| formula | space group | case | method | remark | energy relative to the P3m1 order with 6% unlike pairs [meV/atom] |
|---|---|---|---|---|---|
| W2Se3Te | P-3m1, No. 164 | ordered, space group P-3m1, 6% unlike pairs | PET-OMAD-S+D3(BJ) (machine-learned potential) | - | 3.779 |
| WMoN2 | P3m1, No. 156 | ordered, space group P3m1, 12% unlike pairs | PET-OMat-S (machine-learned potential) | - | 20.80 |
| Mo2Se3Te | P3m1, No. 156 | ordered, space group P3m1, 24% unlike pairs | DFT (r2SCAN) | doubtful: it includes the strain energy of another functional's geometry | 0.011 |